DFT results

Task: estimate the HSE03 result for a (11-20)-oriented surface of AlBiO3 (space group R-3) (film thickness 7.6 Å).
Answer: E_vac − E_CBM 3.08 eV

Q: What does PBEsol give for CsRb3 (space group Fm-3m)?
A: The near-Fermi-level density of states (DOS, window half-width ≈ 0.4 eV) is 0.948 states/eV per atom.

Q: What does HSE06@PBE give for a neutral F interstitial in RbBiF6 (space group R-3) (under +2% of biaxial strain in the (0001) plane, 24-atom cell)?
A: The theoretical maximum gap around the Fermi energy is 5.259 eV, the theoretical energy gap between occupied and unoccupied states is 3.560 eV, the net spin magnetic moment per cell is 1 μB and the maximum spin magnetic moment on a single atom is 0.382 μB.

Task: estimate the MACE-MPA-0 (machine-learned potential) result for Co3NiPtCu3Al8 (space group Pmm2).
Answer: transverse elastic wave velocity in the polycrystal 2.939 km/s and θD from elastic constants 422.8 K

Task: estimate the HSE06 result for Sn3Si5 (space group P-43m).
Answer: theoretical electronic band gap 0.92 eV

Task: estimate the r2SCAN result for Ta2W4C3N3 (space group Cm).
Answer: ΔEf -0.57 eV atom⁻¹

Q: What does PBE give for a neutral cadmium vacancy (V_Cd) in cadmium gallium oxide spinel (cell size N_atoms = 28)?
A: The avg. 1NN radial relaxation around the defect (+ outward, − inward) is 0.053 angstrom and the maximum host-atom displacement Δr_max is 0.087 angstrom.

Task: estimate the PW91 result for Hf4CN3 (space group Pm-3m).
Answer: theoretical electronic band gap 0.00 eV